- gas-phase dissociative electron attachment e⁻ + SiHMe(OEt) → SiHMe⁻ + OEt: CCSD(T)//ωB97X-D3(BJ) (remark: not checked against measurements; a structure keeps a stray imaginary mode) thermodynamic threshold (T = 0 K) 3.07 eV
- gas-phase dissociative electron attachment e⁻ + SiH(NEt2)2 → SiH(NEt2) + NEt2⁻: PBE0-D3(BJ)//ωB97X-D3(BJ) (remark: not checked against measurements) thermodynamic threshold (T = 0 K) 1.64 eV
- gas-phase DEA reaction RhO(OH) + e⁻ → Rh(OH)⁻ + O: ωB97M-V//ωB97X-D3(BJ) (remark: not checked against measurements; a ground state's spin is unsure; spin-contaminated) thermodynamic threshold (T = 0 K) 2.93 eV
- the gas-phase dissociative ionization e⁻ + ZnCl2(SMe2) → ZnCl2⁺ + Me2S + 2 e⁻: PBE0-D3(BJ)//ωB97X-D3(BJ) (remark: not checked against measurements) thermodynamic threshold (T = 0 K) 12.25 eV
- the gas-phase dissociative ionization e⁻ + CHFI2 → CFI2 + H⁺ + 2 e⁻: CCSD(T)//ωB97X-D3(BJ) thermodynamic threshold (T = 0 K) 17.61 eV
- the gas-phase dissociative ionization e⁻ + ScF2 → ScF⁺ + F + 2 e⁻: CCSD(T)//ωB97X-D3(BJ) (remark: not checked against measurements) thermodynamic threshold (T = 0 K) 13.21 eV
- gas-phase ion-pair formation e⁻ + MeOCH2CH2OMe → CH3OCH2CH2O⁺ (as loosely held pieces) + CH3⁻ + e⁻, parent molecule: 1,2-dimethoxyethane: B2GP-PLYP-D3(BJ)//ωB97X-D3(BJ) (remark: not checked against measurements) thermodynamic threshold (T = 0 K) 9.08 eV
- gas-phase DEA reaction CClI + e⁻ → CCl + I⁻: CCSD(T)//ωB97X-D3(BJ) (remark: not checked against measurements) thermodynamic threshold (T = 0 K) -1.04 eV
- the gas-phase ion-pair formation e⁻ + SnH2(C2H4) → SnH2⁻ + C2H4⁺ + e⁻: PBE0-D3(BJ)//ωB97X-D3(BJ) (remark: not checked against measurements) thermodynamic threshold (T = 0 K) 9.61 eV
- the gas-phase dissociative electron attachment e⁻ + WHCl → WCl + H⁻: CCSD(T)//ωB97X-D3(BJ) (remark: not checked against measurements) thermodynamic threshold (T = 0 K) 2.24 eV
- polar dissociation of an isolated RuCl₃(NH₂) molecule to RuCl₃⁻ and NH₂⁺ by electron impact: CCSD(T)//ωB97X-D3(BJ) (remark: not checked against measurements; a large triples correction) thermodynamic threshold (T = 0 K) 9.85 eV
- ion-pair production in the gas phase (e + InF(OH) → In(OH)⁺ + F⁻ + e): r2SCAN-D4//ωB97X-D3(BJ) (remark: not checked against measurements) thermodynamic threshold (T = 0 K) 8.72 eV